Simulation summary

Within DFT-PBEsol, ScGaInAlO6 (space group Cm) (+0.8% uniaxial strain along [010]) is found to have a mean atomic volume of 11.9 Å^3/atom.